Relaxed structures from a DFT study of the step Et* + H* → C2H6 (earlier: C2H6 dissociates at a bond to H) on bare Ir(111)

They can include metastable forms, forms that only their symmetry keeps from distorting, and reference structures, such as a clean host or a free molecule. Many lattices were held, and may come from another functional. Learned potentials proposed many of the starting structures, and made any amorphous part.

A slab (2 C, 6 H and 64 Ir atoms), relaxed in r2SCAN+rVV10 with the first 32 atoms held:
72
Lattice="10.8437 0 0 -5.4218 9.3909 0 0 0 21" pbc="T T F"
Ir 0 1.565 4.75
Ir 2.711 1.565 4.75
Ir 5.422 1.565 4.75
Ir 8.133 1.565 4.75
Ir -1.356 3.913 4.75
Ir 1.356 3.913 4.75
Ir 4.066 3.913 4.75
Ir 6.777 3.913 4.75
Ir -2.711 6.261 4.75
Ir 0 6.261 4.75
Ir 2.711 6.261 4.75
Ir 5.422 6.261 4.75
Ir -4.066 8.608 4.75
Ir -1.356 8.608 4.75
Ir 1.356 8.608 4.75
Ir 4.066 8.608 4.75
Ir 1.356 0.783 6.964
Ir 4.066 0.783 6.964
Ir 6.777 0.783 6.964
Ir 9.488 0.783 6.964
Ir 0 3.13 6.964
Ir 2.711 3.13 6.964
Ir 5.422 3.13 6.964
Ir 8.133 3.13 6.964
Ir -1.356 5.478 6.964
Ir 1.356 5.478 6.964
Ir 4.066 5.478 6.964
Ir 6.777 5.478 6.964
Ir -2.711 7.826 6.964
Ir 0 7.826 6.964
Ir 2.711 7.826 6.964
Ir 5.422 7.826 6.964
Ir 0.011 0.006 9.158
Ir 2.715 0.015 9.175
Ir 5.422 0 9.153
Ir -1.34 2.346 9.161
Ir 1.373 2.348 9.193
Ir 4.057 2.34 9.171
Ir 6.776 2.344 9.156
Ir -2.701 4.69 9.159
Ir 0.011 4.685 9.167
Ir 2.709 4.681 9.166
Ir 5.417 4.685 9.161
Ir -4.06 7.045 9.157
Ir -1.349 7.04 9.161
Ir 1.36 7.034 9.155
Ir 4.067 7.034 9.157
Ir 2.715 9.388 9.153
Ir -0.019 1.554 11.34
Ir 5.437 1.559 11.334
Ir 8.132 1.561 11.338
Ir -1.37 3.911 11.34
Ir 4.081 3.918 11.336
Ir 6.779 3.911 11.341
Ir -2.712 6.256 11.341
Ir -0.003 6.27 11.339
Ir 2.719 6.268 11.336
Ir 5.427 6.257 11.343
Ir -4.071 8.594 11.335
Ir -1.342 8.592 11.334
Ir 1.361 8.607 11.337
Ir 4.066 8.602 11.336
Ir 1.353 3.927 11.416
Ir 2.721 1.544 11.473
H 1.288 3.979 13.005
C 2.765 1.461 13.602
H 3.63 0.847 13.869
H 2.969 2.487 13.918
H 0.618 1.508 13.979
H -4.105 9.27 13.981
C 1.509 0.926 14.253
H 1.603 0.968 15.347

A slab (2 C, 6 H and 64 Ir atoms), relaxed in rev-vdW-DF2 with the first 32 atoms held:
72
Lattice="10.8437 0 0 -5.4218 9.3909 0 0 0 21" pbc="T T F"
Ir 0 1.565 4.75
Ir 2.711 1.565 4.75
Ir 5.422 1.565 4.75
Ir 8.133 1.565 4.75
Ir -1.356 3.913 4.75
Ir 1.356 3.913 4.75
Ir 4.066 3.913 4.75
Ir 6.777 3.913 4.75
Ir -2.711 6.261 4.75
Ir 0 6.261 4.75
Ir 2.711 6.261 4.75
Ir 5.422 6.261 4.75
Ir -4.066 8.608 4.75
Ir -1.356 8.608 4.75
Ir 1.356 8.608 4.75
Ir 4.066 8.608 4.75
Ir 1.356 0.783 6.964
Ir 4.066 0.783 6.964
Ir 6.777 0.783 6.964
Ir 9.488 0.783 6.964
Ir 0 3.13 6.964
Ir 2.711 3.13 6.964
Ir 5.422 3.13 6.964
Ir 8.133 3.13 6.964
Ir -1.356 5.478 6.964
Ir 1.356 5.478 6.964
Ir 4.066 5.478 6.964
Ir 6.777 5.478 6.964
Ir -2.711 7.826 6.964
Ir 0 7.826 6.964
Ir 2.711 7.826 6.964
Ir 5.422 7.826 6.964
Ir 0.01 0.005 9.172
Ir 2.714 0.015 9.19
Ir 5.421 0 9.168
Ir -1.342 2.346 9.175
Ir 1.372 2.348 9.207
Ir 4.056 2.341 9.186
Ir 6.776 2.345 9.17
Ir -2.702 4.691 9.174
Ir 0.01 4.686 9.182
Ir 2.708 4.683 9.181
Ir 5.418 4.686 9.175
Ir -4.061 7.045 9.171
Ir -1.35 7.04 9.175
Ir 1.359 7.036 9.17
Ir 4.067 7.035 9.171
Ir 2.714 9.389 9.168
Ir -0.019 1.556 11.367
Ir 5.435 1.56 11.363
Ir 8.131 1.562 11.367
Ir -1.37 3.911 11.37
Ir 1.353 3.927 11.441
Ir 4.079 3.918 11.365
Ir 6.778 3.912 11.369
Ir -2.713 6.257 11.37
Ir -0.004 6.271 11.368
Ir 2.717 6.269 11.365
Ir 5.425 6.258 11.372
Ir -4.072 8.596 11.363
Ir -1.344 8.594 11.363
Ir 1.36 8.608 11.367
Ir 4.065 8.603 11.365
Ir 2.718 1.546 11.505
H 1.283 3.986 13.045
C 2.763 1.472 13.645
H 3.643 0.863 13.91
H 0.606 1.501 14.025
H 2.962 2.509 13.958
H -4.095 9.259 14.031
C 1.511 0.925 14.302
H 1.608 0.972 15.405

A slab (2 C, 6 H and 64 Ir atoms), relaxed in PBEsol with the first 32 atoms held:
72
Lattice="10.8437 0 0 -5.4218 9.3909 0 0 0 21" pbc="T T F"
Ir 0 1.565 4.75
Ir 2.711 1.565 4.75
Ir 5.422 1.565 4.75
Ir 8.133 1.565 4.75
Ir -1.356 3.913 4.75
Ir 1.356 3.913 4.75
Ir 4.066 3.913 4.75
Ir 6.777 3.913 4.75
Ir -2.711 6.261 4.75
Ir 0 6.261 4.75
Ir 2.711 6.261 4.75
Ir 5.422 6.261 4.75
Ir -4.066 8.608 4.75
Ir -1.356 8.608 4.75
Ir 1.356 8.608 4.75
Ir 4.066 8.608 4.75
Ir 1.356 0.783 6.964
Ir 4.066 0.783 6.964
Ir 6.777 0.783 6.964
Ir 9.488 0.783 6.964
Ir 0 3.13 6.964
Ir 2.711 3.13 6.964
Ir 5.422 3.13 6.964
Ir 8.133 3.13 6.964
Ir -1.356 5.478 6.964
Ir 1.356 5.478 6.964
Ir 4.066 5.478 6.964
Ir 6.777 5.478 6.964
Ir -2.711 7.826 6.964
Ir 0 7.826 6.964
Ir 2.711 7.826 6.964
Ir 5.422 7.826 6.964
Ir 0.01 0.006 9.145
Ir 5.422 0 9.14
Ir -1.341 2.345 9.148
Ir 6.777 2.345 9.142
Ir -2.701 4.69 9.145
Ir 5.418 4.685 9.146
Ir -4.06 7.046 9.144
Ir -1.35 7.04 9.147
Ir 1.359 7.035 9.142
Ir 4.067 7.034 9.143
Ir 2.715 9.389 9.14
Ir 2.714 0.016 9.163
Ir 1.373 2.348 9.179
Ir 4.058 2.341 9.157
Ir 0.01 4.686 9.153
Ir 2.709 4.683 9.153
Ir -0.021 1.556 11.318
Ir 5.437 1.559 11.309
Ir 8.131 1.561 11.312
Ir -1.371 3.911 11.315
Ir 4.081 3.919 11.311
Ir 6.778 3.912 11.314
Ir -2.712 6.256 11.314
Ir -0.004 6.271 11.313
Ir 2.718 6.269 11.311
Ir 5.426 6.256 11.315
Ir -4.073 8.592 11.313
Ir -1.341 8.592 11.309
Ir 1.36 8.608 11.311
Ir 4.064 8.602 11.308
Ir 2.72 1.547 11.432
Ir 1.351 3.929 11.376
H 1.286 3.985 12.973
C 2.718 1.452 13.549
H 3.61 0.868 13.836
H 0.554 1.418 13.846
H -4.104 9.194 13.844
H 2.876 2.492 13.88
C 1.469 0.862 14.151
H 1.513 0.882 15.259
